Simulation summary

Sc3Ir7B2 (space group Cmmm)
functional: r2SCAN meta-GGA
N(E_F): 0.45 per eV per atom

Fe8Ir (space group I4/mmm)
functional: r2SCAN meta-GGA
formation enthalpy: -0.08 eV/atom

RuRhP (space group Pnma)
functional: r2SCAN meta-GGA
Ru 4d orbital occupancy per atom: 7.2
Ru 4d-band center vs. E_F (occupied states): -3.16 eV
Rh 4d orbital occupancy per atom: 8.2
Rh 4d-band center vs. E_F (occupied states): -2.60 eV
P 3p orbital occupancy per atom: 3.3
P 3p-band center vs. E_F (occupied states): -5.66 eV

PdAu4Al (space group Amm2)
functional: r2SCAN meta-GGA
DOS at E_F with SOC: 0.36 per eV per atom